V$_{2}$MoB$_{6}$ (space group P6/mmm) by DFT (r2SCAN) -> Bader volume averaged over V sites 8.1 Å3, Bader volume averaged over Mo sites 11.3 Å3, Bader volume averaged over B sites 7.6 Å3
BaRh3B2 (space group P6/mmm) by DFT (r2SCAN) -> Bader volume averaged over Ba sites 19.7 Å3, Bader volume averaged over Rh sites 16.1 Å3, Bader volume averaged over B sites 8.2 Å3
Ho2UO6 (space group Immm) by DFT (r2SCAN) -> Bader volume averaged over Ho sites 12.3 Å3, Bader volume averaged over U sites 13.6 Å3, Bader volume averaged over O sites 12.1 Å3
Ag4ZnGa7 (space group P-3m1) by DFT (r2SCAN) -> Bader volume averaged over Ag sites 18.1 Å3, Bader volume averaged over Zn sites 15.2 Å3, Bader volume averaged over Ga sites 16.5 Å3
PbH$_{4}$Se (space group Cmcm) by r2SCAN+rVV10 -> Bader volume averaged over Pb sites 30.1 Å3, Bader volume averaged over H sites 9.0 Å3, Bader volume averaged over Se sites 34.9 Å3
Ba$_{2}$PdCu (space group P2$_{1}$/m) by DFT (r2SCAN) -> Bader volume averaged over Ba sites 32.0 Å3, Bader volume averaged over Pd sites 34.1 Å3, Bader volume averaged over Cu sites 28.5 Å3
LaBiO$_{3}$ (space group Pnma) by DFT (r2SCAN) -> Bader volume averaged over La sites 18.8 Å3, Bader volume averaged over Bi sites 20.4 Å3, Bader volume averaged over O sites 15.6 Å3
Sc$_{2}$NiGa (space group Fm$\bar{3}$m) by DFT (r2SCAN) -> Bader volume averaged over Sc sites 11.4 Å3, Bader volume averaged over Ni sites 21.8 Å3, Bader volume averaged over Ga sites 24.3 Å3
CaFeNiAs$_{2}$ (space group I$\bar{4}$m2) by DFT (r2SCAN) -> Bader volume averaged over Ca sites 13.9 Å3, Bader volume averaged over Fe sites 12.6 Å3, Bader volume averaged over Ni sites 13.6 Å3, Bader volume averaged over As sites 23.4 Å3
C$_{4}$H$_{20}$Cl$_{4}$CoN$_{2}$O$_{4}$ (space group P$\bar{1}$) by r2SCAN+U+rVV10 -> Bader volume averaged over N sites 12.3 Å3, Bader volume averaged over H sites 3.9 Å3, Bader volume averaged over Co sites 9.6 Å3, Bader volume averaged over C sites 7.6 Å3, Bader volume averaged over O sites 15.0 Å3, Bader volume averaged over Cl sites 32.4 Å3
Ba$_{5}$GaSi$_{2}$ (space group I4/mcm) by DFT (r2SCAN) -> Bader volume averaged over Ba sites 35.3 Å3, Bader volume averaged over Ga sites 58.0 Å3, Bader volume averaged over Si sites 39.4 Å3
AgCrHfS$_{4}$ (space group P2/m) by DFT (r2SCAN) -> Bader volume averaged over Ag sites 19.1 Å3, Bader volume averaged over Cr sites 9.8 Å3, Bader volume averaged over Hf sites 11.9 Å3, Bader volume averaged over S sites 25.5 Å3
YPt$_{8}$P$_{2}$ (space group C2/m) by DFT (r2SCAN) -> Bader volume averaged over Y sites 14.1 Å3, Bader volume averaged over Pt sites 17.7 Å3, Bader volume averaged over P sites 11.2 Å3
YZrPt$_{2}$ (space group P2$_{1}$/m) by DFT (r2SCAN) -> Bader volume averaged over Y sites 15.0 Å3, Bader volume averaged over Zr sites 13.7 Å3, Bader volume averaged over Pt sites 26.9 Å3
lanthanum copper oxyselenide (space group P4/nmm) by DFT (r2SCAN) -> Bader volume averaged over La sites 19.4 Å3, Bader volume averaged over Cu sites 13.7 Å3, Bader volume averaged over O sites 13.1 Å3, Bader volume averaged over Se sites 26.3 Å3
Ba$_{2}$Pd$_{4}$GaSn$_{3}$ (space group P$\bar{4}$m2) by DFT (r2SCAN) -> Bader volume averaged over Ba sites 26.0 Å3, Bader volume averaged over Pd sites 23.8 Å3, Bader volume averaged over Ga sites 19.2 Å3, Bader volume averaged over Sn sites 23.9 Å3
Sc$_{8}$MgC$_{5}$ (space group C2/m) by DFT (r2SCAN) -> Bader volume averaged over Sc sites 12.0 Å3, Bader volume averaged over Mg sites 42.5 Å3, Bader volume averaged over C sites 19.4 Å3
VMn$_{3}$Ir$_{4}$ (space group Pmmm) by DFT (r2SCAN) -> Bader volume averaged over V sites 8.8 Å3, Bader volume averaged over Mn sites 9.6 Å3, Bader volume averaged over Ir sites 17.9 Å3
Y$_{5}$ZrZn$_{4}$ (space group P4/mmm) by DFT (r2SCAN) -> Bader volume averaged over Y sites 18.2 Å3, Bader volume averaged over Zr sites 35.6 Å3, Bader volume averaged over Zn sites 27.8 Å3
double perovskite La$_{2}$MgHfO$_{6}$ by DFT (r2SCAN) -> Bader volume averaged over La sites 18.0 Å3, Bader volume averaged over Mg sites 4.6 Å3, Bader volume averaged over Hf sites 9.6 Å3, Bader volume averaged over O sites 13.5 Å3
BaYbZn$_{2}$Sn$_{2}$ (space group P$\bar{3}$m1) by DFT (r2SCAN) -> Bader volume averaged over Ba sites 30.6 Å3, Bader volume averaged over Yb sites 17.1 Å3, Bader volume averaged over Zn sites 20.9 Å3, Bader volume averaged over Sn sites 36.2 Å3
Fe$_{5}$Co$_{2}$ (space group C2/m) by DFT (r2SCAN) -> Bader volume averaged over Fe sites 11.4 Å3, Bader volume averaged over Co sites 11.6 Å3
Na$_{8}$CmO$_{6}$ (space group P$\bar{1}$) by DFT (r2SCAN) -> Bader volume averaged over Na sites 8.8 Å3, average Bader volume of Cm 16.4 Å3, Bader volume averaged over O sites 19.6 Å3
Cs2RbScBi2 (space group Ibam) by r2SCAN+rVV10 -> Bader volume averaged over Cs sites 46.2 Å3, Bader volume averaged over Rb sites 30.8 Å3, Bader volume averaged over Sc sites 15.2 Å3, Bader volume averaged over Bi sites 66.5 Å3
BiMgTiO$_{5}$ (space group P2$_{1}$/c) by DFT (r2SCAN) -> Bader volume averaged over Bi sites 17.3 Å3, Bader volume averaged over Mg sites 4.8 Å3, Bader volume averaged over Ti sites 8.0 Å3, Bader volume averaged over O sites 16.1 Å3
C$_{20}$H$_{12}$F$_{4}$N$_{2}$ (space group P2$_{1}$/c) by r2SCAN+rVV10 -> Bader volume averaged over C sites 9.9 Å3, Bader volume averaged over H sites 6.1 Å3, Bader volume averaged over N sites 15.3 Å3, Bader volume averaged over F sites 15.1 Å3
K$_{2}$Y$_{2}$Sb$_{2}$S$_{9}$ (space group Pba2) by DFT (r2SCAN) -> Bader volume averaged over K sites 20.6 Å3, Bader volume averaged over Y sites 14.4 Å3, Bader volume averaged over Sb sites 21.1 Å3, Bader volume averaged over S sites 28.5 Å3
CuAu2Zn4 (space group R-3m) by DFT (r2SCAN) -> Bader volume averaged over Cu sites 12.7 Å3, Bader volume averaged over Au sites 22.3 Å3, Bader volume averaged over Zn sites 13.3 Å3
PtAuZn$_{2}$ (space group I4/mmm) by DFT (r2SCAN) -> Bader volume averaged over Pt sites 19.1 Å3, Bader volume averaged over Au sites 18.4 Å3, Bader volume averaged over Zn sites 10.9 Å3
C16H12Cl2OS (space group P21) by r2SCAN+rVV10 -> Bader volume averaged over C sites 10.2 Å3, Bader volume averaged over H sites 6.1 Å3, Bader volume averaged over O sites 17.5 Å3, Bader volume averaged over S sites 24.6 Å3, Bader volume averaged over Cl sites 29.5 Å3
Sr$_{3}$Ir$_{4}$Si$_{4}$ (space group Immm) by DFT (r2SCAN) -> Bader volume averaged over Sr sites 17.1 Å3, Bader volume averaged over Ir sites 26.2 Å3, Bader volume averaged over Si sites 15.4 Å3
TbNiSi$_{2}$ (space group Cmcm) by DFT (r2SCAN) -> Bader volume averaged over Tb sites 16.1 Å3, Bader volume averaged over Ni sites 14.7 Å3, Bader volume averaged over Si sites 16.9 Å3